formula  space group  system  functional  remark  result
a free-standing (001) film of 6 cation layers cut from monoclinic (P21/c) HfO2  -  2×1 cell, bare, doped with 2 Dy for Hf and 1 O vacancy per 53 Å² cell, dopants in the second cation layer  one-shot HSE06 on r2SCAN+rVV10 orbitals and geometries  not checked against measurements; includes a lasting rearrangement of the host; the k-mesh can miss a band edge; 4f levels left out  ionisation energy at the face closer to the dopants 8.80 eV; ionization energy I of the face farther from the dopants 8.19 eV; electron affinity of the surface near the dopants 3.58 eV; depth of the conduction band minimum below the vacuum level of the far face 2.96 eV; calculated band gap (counting any surface states) 5.22 eV
decomposition of adsorbed CCHCC to adsorbed CHC and adsorbed C2 on the Ir(100) surface  -  -  rev-vdW-DF2  this method missed its lab check  reaction barrier measured from the adsorbed reactant 1.47 eV
bond scission in adsorbed CH3CH(CH3)NCH2 yielding CH3CH(CH3)NCH* + H* on the Ni/Si termination of NiSi(010) (Miller indices for b < a < c)  -  -  rev-vdW-DF2  this method missed its lab check  reaction barrier measured from the adsorbed reactant 1.04 eV; apparent activation barrier, referenced to the gas-phase reactant -1.48 eV
(010) YF3  -  reaction YI2* + F* + SiI4(g) → YI3* + SiFI3(g) at a top Y atom (originally bonded to 8 F), 1.66 nm² cell  RPBE//r2SCAN+rVV10  not checked against measurements  ΔE of ligand uptake 0.15 eV
4H-silicon carbide  -  (Ti_Si–Mg_Si) defect complex, 4H polytype, charge -1, spin 1/2, on the quasi-cubic site of Si and the quasi-cubic site of Si, about C1 symmetry, nucleus: Mg with 4 C at 2.07 to 2.18 Å, part of the defect, 2.18 Å from the atom with the most spin  DD-PBE0 on HSE06 geometries  the isotropic part lacks core polarization  ²⁵Mg isotropic hyperfine coupling constant 4.87 MHz; b(²⁵Mg) = (A∥ − a)/2 -3.11 MHz
amorphous Ta2O5 with a surface OH density of 4.7 nm⁻²  -  Hf atom (in C7H12HfNO; bonded to N, O and 5 C, and to 2 O of the surface) of the adsorbed product of the step O-Hf(C5H5)(NMe2)2* + H2O → O-Hf(C5H5)(NMe2)(OH)* + HNMe2 (earlier: HfCp(NMe2)3 binds at O-H and loses NMe2 as HNMe2), coverage 0.79 per nm²  HSE06 ΔSCF on r2SCAN+rVV10 geometries  its lab check passed, but had no case like this; one small patch, and a learned potential made the glass; the surface is metastable, as it has a lower form; its calibration, in a metal, may not carry over; the product may have lower forms; less sure for a transition metal in a compound  Hf 4f7/2 core ionization energy (relative to the vacuum level of the surface with no adsorbate, calibrated using one experimental peak) 21.07 eV
(001) facet of monoclinic HfO2 hydroxylated to 7.6 bridging OH sites per nm²  -  band of the bend of OH bonded to two Hf (the highest in wavenumber of 4 such; 2 modes per cell) at the reacting site after the step O-H* + O-HfCl3* → (O)2HfCl2* + HCl (earlier: HfCl4 binds at O-H and loses Cl as HCl; one surface proton had also moved), 1.1 nm² cell  rev-vdW-DF2  such values missed their lab check in r2SCAN+rVV10; the product may have lower forms  harmonic vibrational frequency (intensity-weighted average) 1142 1/cm
α-Al2O3  R-3c  N on O's site next to Zn on Al's site, charge 0, spin 1, about C1 symmetry, nucleus: O with 4 Al at 1.85 to 2.01 Å, 2.63 Å from the atom with the most spin  PBEsol on HSE06 geometries  -  ¹⁷O isotropic hyperfine coupling constant -3.60 MHz; A_dip(¹⁷O) (A∥ = A_iso + 2A_dip) -5.19 MHz; ¹⁷O nuclear quadrupole coupling e²Qq/h 1.67 MHz; Voronoi spin population of the atom 0.059 electrons
NH2* on Ru(10-15) with C5H5 preadsorbed at 1.8 nm⁻²  -  1.69 nm² cell  r2SCAN+rVV10//rev-vdW-DF2  the same calculation in rev-vdW-DF2 missed its lab check on clean surfaces; the clean surface's cell may differ in width  change in adsorption energy relative to the clean surface (positive = weaker binding) 0.17 eV
amorphous Ga-Zn-O with Ga:Zn = 5:1  -  Ga atom (with a share of the trapped electrons; neighbours O at 1.84, 1.84 and 1.87 Å; nearest metal Ga at 2.39 Å; 1.76 Å from the defect) at an O vacancy with one H 2.2 Å away (charge -1; as H on metal; the missing O was bonded to 2 Ga and 1 Zn; the metals nearest to the vacant site are Ga at 1.6 Å, Ga at 1.7 Å, Zn at 2.4 Å, Ga at 3.0 Å and Ga at 3.1 Å)  HSE06 ΔSCF on r2SCAN geometries  not checked against measurements; a learned potential made the glass; metals trap two of the electrons; without the cell's charged background, about 0.2 eV higher per unit of positive charge  gallium 2p core-level binding energy minus its mean value in the film without defects -0.73 eV
elementary step H2O* + O* → 2OH* on HfN(100) with mixed Hf/N termination  -  -  rev-vdW-DF2  this method missed its lab check  Ea relative to separately adsorbed reactants 0.24 eV
zinc-blende gallium phosphide  F-43m, cubic  (Te_P–Mg_Ga) defect complex, charge 0, atom: Mg with 3 P at 2.43 Å and 1 Te at 2.72 Å, part of the defect  r2SCAN ΔSCF  such values missed their lab check, which had only other elements; one k-point can split like atoms by about 0.3 eV; the frozen core may make Mg's shifts 10 to 20% too large  Mg 2p binding energy minus that of magnesium substituting for gallium in charge state -1 0.53 eV; Mg 2p initial-state CLS vs. Mg_Ga (q = -1) 0.55 eV; final-state contribution to the Mg 2p core-level shift relative to Mg on the Ga site in charge state -1 -0.02 eV
carbon interstitial (C_i) in the vicinity of the Al2O3–4H-SiC(0001) interface  -  0.6 Å into the amorphous Al2O3 from interface 2, the C face, (000-1), of 4H-SiC against Al2O3, bonded to 1 C + 1 O at charge +2, bonded to 1 Al + 1 C + 1 O at charge -4  TASK  one site in one model; a metastable level in HSE06; includes a wider rearrangement of the stack; the same calculation in HSE06 missed its lab check  E(0/-1) − EV in terms of the 4H-SiC valence band edge 2.69 eV
SiI2OC(CH3)(CHC(CH3)(O))* → SiIOC(CH3)(CHC(CH3)(O))* + I* on Sc/Si-terminated ScSi(010) (axes c < a < b)  -  -  optB88-vdW//rev-vdW-DF2  not checked against measurements  reaction energy at infinite separation of the adsorbed species -1.09 eV
amorphous multicomponent oxide with In, Ga and Zn cations in a mole ratio of 1:1:2  -  Zn atom (bonded to 4 O and 1 H; to 4 O without the defect; 1.78 Å from the defect) at interstitial H (charge -1; as H on metal; nearest metals Ga at 1.7 Å, Zn at 1.8 Å, Zn at 2.3 Å, Ga at 2.4 Å and Ga at 3.5 Å)  LAK on r2SCAN geometries  such values missed their lab check; a learned potential made the glass; usually not the lowest form at this charge  ⁶⁷Zn quadrupole coupling C_Q (eQV_zz/h) 14.7 MHz
reaction W(C6H6)2* → W(cyclo[CCHCHCHCHCH])(C6H6)* + H* on W(110)  -  -  harmonic transition-state theory on rev-vdW-DF2  this method missed its lab check on barriers  log10 of the forward rate coefficient in s⁻¹ at 200 °C 7.3; log10 of the forward rate coefficient in s⁻¹ at 300 °C 8.2; log10 of the forward rate coefficient in s⁻¹ at 400 °C 8.9; log10 of the reactive sticking probability at 300 °C 0.0
amorphous Al2O3 between W(110) electrodes with 6.2 more O per nm²  -  interstitial O (1.4 Å outside the electrode's outer plane; nearest its centre are O at 0.0 Å, W at 2.1 Å and W at 2.1 Å) in a stack  PBEsol on r2SCAN geometries  atoms' shifts narrowly missed their lab check; one small model of the interface; the stack has a lower, rebuilt form  mean initial-state Al 2p core-electron binding energy shift (ΔCEBE) induced by the defect on 2 atoms lying 3.4 Å from its centre, the higher in value of 2 classes at that radius -0.12 eV
ZrO2(-111) (monoclinic, fluorinated surface, 18.0 F/nm²)  -  reaction Zr(Me2amd)3* + F* → Zr vacancy + ZrF(Me2amd)3(g) (Me2amd = N,N'-dimethylacetamidinate) at a top Zr atom (originally bonded to 6 F; already out on the surface, 6.4 Å from its lattice site), in a rebuilt form of the surface, 1.33 nm² cell  r2SCAN+rVV10  not checked against measurements; the surface has many rebuilt forms, and lower ones may exist; the surface is metastable, as it has a lower form  desorption energy (E_des) of the etch product 4.01 eV
vanadium disilicide  P6222, hexagonal  B at a vacancy trap on the Si sublattice, B next to 5 Si and 5 V, including the vacancy's formation, B taken from α-rhombohedral B, removed Si referred to the pure element  r2SCAN+rVV10 on rescaled r2SCAN geometries  not checked against measurements  dissolution energy neglecting zero-point vibrations 1.32 eV
clean rutile GeO2 (110) surface  -  ordered monolayer of the alcohol C4H10O (R-OH → RO* + H*, R = butyl, H* on a surface anion), 4.2 molecules per nm², 3 per cell  r2SCAN+rVV10 on rev-vdW-DF2 geometries  not checked against measurements; sensitive to the slab's thickness; protons moved, so the layer isn't quite the equation's product  ΔE_rxn per molecule (vs uncoated surface + gas, negative if favourable) -1.80 eV
beta-gallium oxide  -  (Zn_Ga–Fe_Ga) defect complex, charge 0, spin 2, on the Ga site with 4 O at a mean 1.84 Å and the Ga site with 6 O at a mean 2.00 Å, about C1 symmetry, nucleus: O with 3 Ga at 1.88 to 2.12 Å and 1 Fe at 1.99 Å, 1.99 Å from the atom with the most spin  DD-PBE0 on HSE06 geometries  -  ¹⁷O isotropic hyperfine coupling constant -8.55 MHz; A_dip(¹⁷O) (A∥ = A_iso + 2A_dip) -1.30 MHz; ¹⁷O nuclear quadrupole coupling e²Qq/h 2.27 MHz; Voronoi spin population of the atom 0.029 electrons
zinc-blende boron nitride  -  migration of the S_N–V_N pair, path: the lowest for long-range travel, charge +2  r2SCAN meta-GGA  the pair may not be bound; a rival form or path lies close; not checked against measurements  migration barrier at a hydrostatic volumetric strain of -1.5% 7.417 eV; migration barrier at a hydrostatic volumetric strain of +1.5% 7.158 eV; minimum hopping barrier among orientations at ε_biaxial = -2% in the (001) plane 6.871 eV; minimum hopping barrier among orientations at ε_biaxial = +2% in the (001) plane 6.534 eV; Em under [110] uniaxial stress at -1% strain (most favourable orientation) 7.217 eV; Em under [110] uniaxial stress at +1% strain (most favourable orientation) 7.090 eV
wurtzite gallium nitride  -  (Mn_Ga–F_N) defect complex, charge +1, spin 5/2, about Cs symmetry, nucleus: Mn with 3 N at 2.02 to 2.03 Å and 1 F at 2.29 Å, part of the defect and with the most spin  HSE06 hybrid DFT  -  Voronoi spin population of the atom 4.591 electrons; PAW-sphere s spin population of the atom 0.041 electrons; spin-up minus spin-down p occupation in the atom's PAW sphere 0.064 electrons; d-orbital spin population in the atom's PAW sphere 4.318 electrons
reaction Co(tmeda)Cl2* + O* → Co(CH3N(CH3)CH2CHN(CH3)CH3)Cl2* + OH* on Co(0001)  -  tmeda: tetramethylethylenediamine  harmonic transition-state theory on RPBE//rev-vdW-DF2  the barrier may be far too high, as the path may not begin at the reactant's lowest pose; further bonds break past the saddle  log10 of the reverse rate coefficient in s⁻¹ per surface site at 300 °C, for unit coverages of the reacting species 8.4